First-principles data

## monoclinic Ag3GaSiO5 (P2/c, no. 13)
DFT-r2SCAN results
net magnetic moment: 0.00 μB per atom

## orthorhombic BeSnN2 (Pna2_1, no. 33)
r²SCAN+rVV10 results
net magnetic moment: 0.00 μB per atom

## orthorhombic CoGaAl (Cmcm, no. 63)
DFT-r2SCAN results
net magnetic moment: 0.00 μB per atom

## hexagonal Fe6AlSn (P-6m2, no. 187)
DFT-r2SCAN results
net magnetic moment: 1.92 μB per atom

## rhombohedral Si2CO2 (R3m, no. 160)
r²SCAN+rVV10 results
net magnetic moment: 0.00 μB per atom

## tetragonal CuMg3SbF5 (P4/nbm, no. 125)
r²SCAN+rVV10 results
net magnetic moment: 0.00 μB per atom

## triclinic NbVO4F2 (P1, no. 1)
r²SCAN+rVV10 results
net magnetic moment: 0.00 μB per atom

## hexagonal Ta3Pt4C (P6_3/m, no. 176)
DFT-r2SCAN results
remark: the magnetic order is undecided
net magnetic moment: 0.15 μB per atom

## rhombohedral AuGaHfO3 (R-3, no. 148)
DFT-r2SCAN results
net magnetic moment: 0.00 μB per atom

## orthorhombic PO2F (P2_12_12_1, no. 19)
r²SCAN+rVV10 results
net magnetic moment: 0.00 μB per atom

## hexagonal AcAs (P6_3/mmc, no. 194)
r²SCAN+rVV10 results
net magnetic moment: 0.00 μB per atom

## trigonal V3As7 (P-3m1, no. 164)
r²SCAN+rVV10 results
net magnetic moment: 0.00 μB per atom

## orthorhombic Cr2Si5O12 (Cmmm, no. 65)
r²SCAN+U results
net magnetic moment: 0.00 μB per atom

## cubic Fe2MoAl (Fm-3m, no. 225)
DFT-r2SCAN results
net magnetic moment: 0.00 μB per atom

## orthorhombic CoNi4PdB2 (Pmn2_1, no. 31)
DFT-PBEsol results
net magnetic moment: 0.00 μB per atom

## Cs3AgI2 (P-3m1)
DFT-r2SCAN results
net magnetic moment: 0.00 μB per atom